With r²SCAN, we obtain for intermetallic RuCo4Ga3 [P4/mmm, #123] a mean density of states in a window of roughly ±0.2 eV centred on EF of 0.623 states/eV per atom, a DOS spin polarization near EF of -1.35 % and a maximum local spin moment of 1.264 Bohr magnetons.
Calculations on Cu2HgSiSeS2Te [Cm] with HSE06 yield a conduction-band effective mass of 0.17 mₑ.